Computed values

Formula, Symmetry, Theory, Result
MnSe3Ti, "P21/m, #11", HSE06 hybrid DFT, theoretical band-gap energy 0.94 eV
SrLaFeVO6, P1, r2SCAN+U, first-neighbor distance r(V–O) 1.84 angstrom; first-neighbor distance r(Fe–O) 1.97 angstrom; first-neighbor distance r(La–O) 2.41 angstrom; first-neighbor distance r(Sr–O) 2.49 angstrom
PtSi3Sr, "I4mm, #107", r2SCAN meta-GGA, average Sr Bader charge 1.38 e; average Pt Bader charge -1.85 e; average Si Bader charge 0.16 e
BaIn2Sb2, "R-3m, #166", r2SCAN+rVV10, ε2^inter(3 eV) 19; ε2^inter(5 eV) 7.2